Crystal & Space group & Case & Method & Remark & Result \\
\hline
tetragonal La8Zn intermetallic & I4/mmm, #139 & (110) surface plane, 7.5 Å thick & vdW-DF & - & calculated band gap 0.00 eV \\
TeSe2 & - & 2D sheet & HISS & - & ionization potential 6.19 eV \\
hexagonal Hf2CBi(11-20) surface & P63/mmc, #194 & 6.8 Å thick & AM05 & doubtful: it includes the strain energy of another functional's geometry & surface energy 1.85 J/m² \\
Ti4O5 & I4/m & H substituting for O (4-fold site), 1 in 20 & r²SCAN & - & lattice constant a 6.608 Å; lattice constant c 4.120 Å; mean distance from the doped site to its 4 nearest neighbours 1.975 Å; change in volume per atom -0.185 % \\
trigonal Sn3Br2I4 & P-3m1, #164 & Sb_Sn (next to 3 Br and 3 I), substituted fraction x = 1/12 & rVV10 & doubtful: the moment doesn't fit the electron count, so bands are partly filled on this k-mesh & calculated widest gap near the Fermi level 1.135 eV; calculated gap between filled and empty levels 0.000 eV \\
orthorhombic In2SnO5 (indium tin oxide) & Cmcm, #63 & - & LDA & doubtful & hole mass (harmonic mean over directions) 1.186 m_e \\
MgCd2S2Se & Cm & - & GGA-PBEsol & - & calculated widest gap near the Fermi level 1.415 eV; calculated gap between filled and empty levels 1.415 eV \\
tetragonal HfMnPd6 intermetallic & P4/mmm, #123 & neutral Pd_Mn, 32-atom supercell & TM & - & density of states within about 0.4 eV of the Fermi level 0.795 states/eV per atom; spin polarisation near the Fermi level 1.82 %; net spin moment of the cell 12.86 μB; largest spin moment on one atom 4.009 μB \\
Ag9Cu3Sn4 & Pm & Sb substituting for Sn (site 4 of 4), 1 in 8 & r²SCAN & - & density of states within about 0.4 eV of the Fermi level 0.269 states/eV per atom \\
tetragonal Ta2Ru3Al intermetallic & P4/mmm, #123 & (110) surface plane, 8.8 Å thick & GGA-PBEsol & - & surface energy 2.39 J/m² \\
trigonal La3RhPt2In3 intermetallic & P31m, #157 & neutral In_i, 27-atom supercell & HSE06 & doubtful: a label or description may not fit the structure that was computed & density of states within about 0.4 eV of the Fermi level 0.487 states/eV per atom \\
tetragonal Nb5VW4 intermetallic & P4/mmm, #123 & - & HSE06 & - & calculated band gap 0.00 eV \\
orthorhombic Nb5Si2P & Fmmm, #69 & Zn_Si, substituted fraction x = 1/8 & r²SCAN & - & substitution energy 1.10 eV \\
SrGe2As2 & - & neutral V_As in a sheet, 35-atom supercell & r²SCAN & - & height between the outermost atoms 6.758 Å; mean outward shift of the defect site's first shell of neighbours -0.566 Å; largest shift of a host atom 0.594 Å \\
CaPd6Sn6 & C2/m & - & r²SCAN & - & lattice constant a 10.56 Å; lattice constant b 9.889 Å; lattice constant c 5.742 Å \\
triclinic AlGaMgSe2Te2 & P1, #1 & - & DD-r2SCANH & - & calculated widest gap near the Fermi level 3.011 eV; calculated gap between filled and empty levels 3.011 eV \\
L12 SnNi3 & Pm-3m, #221 & Rh_Sn, substituted fraction x = 1/8 & HSE06 & - & substitution energy 2.28 eV \\
monoclinic Mg3Rh2Zn4 intermetallic & C2/m, #12 & (100) surface plane, 12.5 Å thick & BLYP & - & density of states within about 0.2 eV of the Fermi level 0.347 states/eV per atom \\
tetragonal LaTiAlGe2 (lanthanum titanium aluminum germanide) & I-4m2, #119 & (100) surface plane, 10.2 Å thick & GGA-PBEsol & - & density of states within about 0.2 eV of the Fermi level 0.831 states/eV per atom \\
monoclinic Zn4Mg2Se4TeS & Cm, #8 & - & r2SCAN+D3(BJ) & doubtful: it includes the strain energy of another functional's geometry & formation energy -0.99 eV per atom \\
Ir3B2 & Fdd2 & (010) surface, 12.0 Å film & r²SCAN & - & density of states within about 0.2 eV of the Fermi level 0.554 states/eV per atom \\
LaZrPd2 & P4/mmm & (110) surface, 7.1 Å film & r²SCAN & - & mean distance to the nearest neighbour 2.838 Å; distance between the film's outermost nuclei 5.440 Å; shortest distance between two atoms 2.681 Å \\
hexagonal Mg2PdAl intermetallic & P63/mmc, #194 & (0001) surface plane, 17.2 Å thick & GGA-PBEsol & - & surface energy 0.88 J/m² \\
orthorhombic Ti2HfSiO8 & Cmm2, #35 & neutral Hf_Ti (site 1 of 2), 48-atom cell, μ_i = μ_i(pure element) & MACE-MPA-0 (machine-learned potential) & - & formation energy -1.40 eV \\